Simulation summary

Q: What does DFT (PBEsol) give for a (001)-oriented CoIrGe$_2$ surface [P2$_1$] (film 9.6 angstroms in thickness)?
A: The work function is 4.69 eV.

Task: estimate the r2SCAN meta-GGA result for the (10-10) surface of WMo2 [P-3m1] (11.5 Å film).
Answer: work function 4.05 eV